The reaction Ta-N + NH3 → Ta-NH2 + H-N of one molecule with one Ta-N bond in Ta3N5 with an amorphous structure (at one 2.2 Å bond picked for a low transition state and for a low product, with the attacked Ta bonded to 6 N, and the leaving N to 3 Ta at angles of 94° and 172° to the bond, before the molecule comes) was studied in r²SCAN+rVV10 (remark: a learned potential made the glass), where its Bader charge of the attacked Ta equals 2.58 e and its Bader charge of the leaving N equals -1.48 e.